4H-SiC(0001) with a full H monolayer on the surface Si atoms, after 9.2 nm⁻² of the H have been replaced by I, removal of one surface atom as SiI4(g), 0.98 nm² cell by HSE06//r2SCAN+rVV10 (remark: not checked against measurements; a rebuilt layer, which a real surface needn't reach; an upper bound; on the hexagonally stacked one of this polytype's two terraces) -> removal energy of the most easily removed site found, with surface species providing any ligands -0.01 eV
α-Al2O3 (R-3c), hafnium substitutional on aluminum, neutral, 1 unpaired electron by HSE06 (partly with r2SCAN force constants) + T-matrix (remark: not checked against measurements; leaves out scattering by the defect's spin or reorientation; the force constants are rough) -> lowest phonon scattering resonance frequency (sharp or broad) from phase-shift analysis 2.9 THz
CH3CH2OH adsorbed on Ir(111) precovered with 2.5 Me-amd per nm², 1.61 nm² cell, Me-amd: N,N'-dimethylacetamidinate by r2SCAN+rVV10//rev-vdW-DF2 (remark: the same calculation in rev-vdW-DF2 missed its lab check on clean surfaces; the clean surface's cell may differ in width; it binds differently on the clean surface) -> adsorption energy relative to that on the clean surface (positive = destabilized) 0.11 eV
the reaction TiCpCl3(g) + 3 SiH4(g) → TiSi2(s) + CpH(g) + SiCl2(g) + 5 H2(g) + HCl(g) by RPBE//rev-vdW-DF2 (remark: this method missed its lab check, putting depositions too far uphill) -> reaction energy without zero-point or thermal corrections 2.76 eV, free energy of reaction, ΔG_r, at 200 °C and a partial pressure of 1 bar for each gas 0.30 eV, free energy of reaction, ΔG_r, at 300 °C and a partial pressure of 1 bar for each gas -0.17 eV, free energy of reaction, ΔG_r, at 400 °C and a partial pressure of 1 bar for each gas -0.65 eV
amorphous In-Ga-Zn-O (In:Ga:Zn = 3:1:2), O atom (bonded to 1 In, 1 Ga and 1 Zn; 3.14 Å from the defect) at interstitial H (charge -1; as H on metal; nearest metals Zn at 1.6 Å, Zn at 1.8 Å, Zn at 3.0 Å, Zn at 3.6 Å and Ga at 3.7 Å) by HSE06 on r2SCAN geometries (remark: such values missed their lab check; a learned potential made the glass; usually not the lowest form at this charge; includes a lasting rearrangement of the glass) -> ¹⁷O quadrupole coupling C_Q (eQV_zz/h) 5.51 MHz
In at the Mo/TaN coincidence phase boundary, (110) plane of Mo against the Ta-terminated (0001) plane of WC-type TaN, one solute atom per 1.05 nm², matched at 15:14 surface cells, rotated by 0.4°, TaN strained by 1.4% and -0.7% by DFT-PBEsol (remark: the same calculation in r2SCAN missed its lab check; an idealized interface, with no sites tried inside the TaN) -> change in Griffith work of interfacial separation per solute atom (Rice-Wang, negative if embrittling), solute on the molybdenum fracture surface -1.86 eV
adsorbate-free Ti(0001), F atom (in C5HF4O2; bonded to C; one of 4 alike) of reacted hexafluoroacetylacetone (enol) (split into C5HF4O2 (on Ti), 2 × F (on Ti) and H (on Ti)), coverage 0.84 per nm² by PBEsol ΔSCF on r2SCAN+rVV10 geometries (remark: not checked against measurements; other products may be lower) -> core-level F 1s binding-energy shift (relative to F bonded to C in gaseous Hhfac, a mean over 6 such atoms, after adding the adsorbate-free surface's work function) -2.04 eV
Mo(CH2CHCHCH2)3 adsorbed on Mo(110) with a precoverage of 1.7 CH2CHCHCH2 nm⁻², 1.75 nm² cell by r2SCAN+rVV10//rev-vdW-DF2 (remark: the same calculation in rev-vdW-DF2 missed its lab check on clean surfaces; an adsorbed state may be short-lived) -> adsorption energy relative to that on the clean surface (positive = destabilized) 3.00 eV
reaction Ni(dmap)2* → Ni(CH3N(CH3)CHCH(CH3)O)(dmap)* + H* on Ni/Si-terminated NiSi(111) precovered with 5.2 Cl per nm², 1.54 nm² cell, dmap: 1-dimethylamino-2-propoxide by optB88-vdW//rev-vdW-DF2 (remark: the same calculation in rev-vdW-DF2 missed its lab check on clean surfaces' barriers; the layer rearranges into a higher form than its reference, and a lower one may exist; the search may have missed a lower arrangement of the layer; the clean surface was searched harder than the layer) -> transition-state destabilisation relative to the clean surface, both energies referenced to the gas (positive = less stable) 0.87 eV
hexagonal Ti5Si3 (P6_3/mcm), osmium substitutional on titanium, the lowest of the inequivalent sites, rich limits set by the pure elements or spontaneous vacancies, ignoring other compounds by optB86b-vdW on r2SCAN geometries (remark: not checked against measurements) -> Os impurity formation energy in the Ti-rich limit, referenced to bulk Os 0.27 eV, Os impurity formation energy in the Si-rich limit, referenced to bulk Os -0.97 eV
cubic BN (F-43m), pair made of a carbon substitutional on boron and a carbon substitutional on nitrogen, charge 0, C3v symmetry, atom: one of the defect's two C, with 1 C and 3 B as neighbours by DFT-r2SCAN -> on-site IFC along the stiffest principal axis (rest of the lattice fixed) 45.0 eV/Å², on-site IFC (intermediate axis, other atoms fixed) 44.7 eV/Å², lowest eigenvalue of the single-atom Hessian (all other atoms frozen) 44.6 eV/Å²
2H-WSe2, pair made of a nitrogen substitutional on selenium and a rhenium substitutional on tungsten, 2H polytype, at the measured lattice, charge 0, Cs symmetry, local vibrational mode: the highest of 4 by DFT-r2SCAN -> fraction of the mode's kinetic energy localized on the defect's N atom 0.96, fractional contribution to the mode kinetic energy from a W neighbour 2.01 Å away from the N of the defect 0.02, polar angle θ of the displacement relative to c (defect N) 54 deg
amorphous InGaO_x (In/Ga = 1/1), In atom (neighbours O at 2.16, 2.20, 2.21, 2.21, 2.24 and 2.34 Å; nearest metal Ga at 3.05 Å; 6.21 Å from the defect) at an O vacancy holding one H (charge 0; as H on metal; the missing O was bonded to 1 In and 2 Ga; nearest metals In at 2.1 Å, Ga at 2.1 Å, Ga at 2.2 Å, Ga at 3.1 Å and In at 3.4 Å) by DFT-r2SCAN (remark: not checked against measurements; a learned potential made the glass; this method's Ga and In couplings were 30 to 70% too small in two measured radicals; the isotropic part lacks core polarization; this form is never the stable one in HSE06) -> isotropic hyperfine constant A_iso of ¹¹⁵In 127 MHz, ¹¹⁵In hyperfine coupling tensor principal component (smallest in magnitude) 124 MHz, principal value of A(¹¹⁵In) with the second-largest magnitude 125 MHz, largest-magnitude eigenvalue of the In-115 hyperfine matrix 131 MHz
(10-14) MnCl2, reaction Mn* + 2 Cl* + en(g) → Mn vacancy + MnCl2(en)(g) (en = ethylenediamine) at a top Mn atom (originally bonded to 5 Cl), 1.58 nm² cell by r2SCAN+rVV10 (remark: not checked against measurements) -> overall energy of reaction per atom etched 0.87 eV
α-quartz SiO2 (P3_221), pair made of a sulfur substitutional on oxygen and a silicon-site vacancy, charge -1, spin 1/2, about C1 symmetry, nucleus: S with 1 O at 1.63 Å and 1 Si at 2.26 Å, part of the defect and with the most spin by DD-PBE0 on HSE06 geometries (remark: this charge is never the stable one) -> ³³S quadrupolar coupling constant C_Q -45.3 MHz, spin-up minus spin-down electron count in the atom's Voronoi cell 0.577 electrons
InGaZnO4 in the amorphous state, Ga atom (bonded to 4 O; 3.28 Å from the defect) at an O vacancy with one H 2.2 Å away (charge -1; as H on metal; the missing O was bonded to 1 Ga and 2 Zn; the metals nearest to the vacant site are Zn at 1.6 Å, Ga at 1.7 Å, Zn at 1.7 Å, Zn at 2.7 Å and Zn at 3.3 Å) by DFT-r2SCAN (remark: such values missed their lab check; a learned potential made the glass; it may ionize in a larger cell; metals trap two of the electrons, and in HSE06 such forms are almost never as stable as charge +1) -> C_Q(⁷¹Ga) -22.3 MHz, electric-field-gradient (EFG) asymmetry η 0.71
AlN(0001) with 0.75 F per top-layer Al atom, surface Al atom (bonded to F and 3 N; 1.7 Å below the adsorbate-free surface's top heavy atom) beside intact adsorbed HNMe2, coverage 1.00 per nm² by PBEsol ΔSCF on r2SCAN+rVV10 geometries (remark: its lab check passed, but had no case like this; the slab has an unscreened polarization field; the slab's own field lowers the top's lines by roughly 0.55 eV against the substrate's; a bond of the surface opens) -> Al 2p3/2 core-level shift with respect to the substrate line -0.28 eV
nitrogen vacancy with O added, close to the interface between SiO2 and Si3N4, 1.8 Å into the amorphous Si3N4 from interface 1 by DFT-r2SCAN (remark: one site in one model; the defect moves or rebonds away from this site; not checked against measurements) -> energy gain on capture of a free O atom (positive if bound) without change of the charge state +1 7.98 eV, energy gain on capture of a free O atom (positive if bound) without change of the charge state 0 7.92 eV, dissociation energy for release of a free O atom, E_F = E_VBM of a-Si3N4 7.98 eV
elementary step MoF5* → MoF4* + F* on the Si termination of tetragonal MoSi2(112) at 19.4 nm⁻² Mo precoverage, 1.24 nm² cell by RPBE//rev-vdW-DF2 (remark: the surface itself rearranges; an adsorbed state may be short-lived; it may split as it lands; the barrier may be far too high, as the top wasn't joined to the reactant; no saddle, as the path falls straight to the products; further bonds break past the saddle) -> energy of the highest point on the proposed path relative to the adsorbed reactant 0.70 eV
intermediate minimum on the potential energy surface for the gas-phase ligand exchange TiH3I + BH3 → TiH4 + BH2I, singlet, with both the old and the new bonds by r2SCAN-D4//ωB97X-D3(BJ) (remark: not checked against measurements) -> relative enthalpy at 298 K (vs. separated reactants) -104.9 kJ mol⁻¹
interstitial H in non-crystalline In-Si oxide of metal ratio In:Si = 5:1, 155-atom sample no. 2, Fermi level at the conduction band minimum, against ½H2 by HSE06 (relaxed in HSE06) (remark: a learned potential made the glass; not checked against measurements; includes a lasting rearrangement of the glass) -> lowest formation energy over all sites for a hydroxyl next to two trapped electrons at charge -1 -0.43 eV
OH on fluorinated bixbyite In2O3(111) (10.1 F/nm²), coverage 0.56 per nm², intact by r2SCAN+rVV10 (remark: one of several forms of this termination; a bond of the surface opens) -> shortest O(adsorbate)-In(surface) bond length 2.22 Å, O-H(ads)···F hydrogen bond length (shortest, H···F) 1.51 Å, largest O-H bond length change upon adsorption 0.054 Å
SiH3CH3* dissociation to CH3* + SiH3* on Si-precovered CoSi(100) (Co/Si termination, 13.7 Si adatoms nm⁻²), 1.17 nm² cell by RPBE//rev-vdW-DF2 (remark: the reactant is unbound in this method, so this means little) -> activation energy from the adsorbed reactant 2.02 eV
monoclinic Al7BN8 (Cm), cobalt substitutional on boron, an ordered alloy by DD-RSH-CAM -> d_NN(Co–N) at q = +2 1.89 Å, Co displacement from the ideal lattice site, charge state +2 0.20 Å, d_NN(Co–N) at q = +1 1.89 Å, Co displacement from the ideal lattice site, charge state +1 0.22 Å, d_NN(Co–N) at q = 0 1.94 Å, Co displacement from the ideal lattice site, charge state 0 0.09 Å